Calculated properties

NpOI (P4/nmm) was studied in rVV10 (remark: doubtful), where its computed bandgap equals 0.00 eV.

The (010) surface plane of Zn₅SeTe₄ (Cm) (8.5 Å thick film) was studied in DFT (r2SCAN), where its computed bandgap equals 2.31 eV.

Hg₂SnSiP₄ (Ama2) was studied in DFT-PBEsol, where its computed bandgap equals 0.00 eV.

Within hybrid DFT (HSE06), Pd5Te2 (C2/m) is found to have a computed bandgap of 0.00 eV.

The (101) surface plane of Ti₂Co₂In (P4/mbm) (10.7 Å thick film) was studied in hybrid DFT (HSE06), where its computed bandgap equals 0.00 eV.

The (0001) surface plane of Sn (P6₃/mmc) (H-capped slab of thickness 22.7 Å) was studied in DFT-PBEsol, where its computed bandgap equals 0.00 eV. In the lab, bulk Sn (α, Fd-3m) shows a band gap of 0.0 eV (300 K).

Within PBEsol+U, AuCoO₂ (R-3m) is found to have a computed bandgap of 0.64 eV.

TaNb2WC4 (R3m) was studied in HSEsol, where its computed bandgap equals 0.00 eV.

The (11-20) surface of SrVZnF6 (P312) (10.8 Å film) was studied in hybrid DFT (HSE06), where its computed bandgap equals 2.65 eV.

The (100) surface plane of SrFe₂NAs (Cmcm) (5.8 Å thick film) was studied in hybrid DFT (HSE06), where its computed bandgap equals 0.00 eV.

The (100) surface plane of Pd₈SnAs₂ (P-1) (8.9 Å thick film) was studied in DFT-PBEsol, where its computed bandgap equals 0.00 eV.

The (001) surface plane of Pt₅B₂ (C2/c) (11.4 Å thick film) was studied in hybrid DFT (HSE06), where its computed bandgap equals 0.00 eV.